First-principles data

Task: estimate the r2SCAN result for orthorhombic CaMg10Ag2 (#69).
Answer: nearest-neighbour Mg–Ag distance 2.86 Å, nearest-neighbour Mg–Mg distance 2.89 Å and nearest-neighbour Ca–Mg distance 3.51 Å

Task: estimate the r2SCAN result for Cu7Zn (Fm-3m).
Answer: nearest-neighbour Cu–Cu distance 2.55 Å and nearest-neighbour Cu–Zn distance 2.55 Å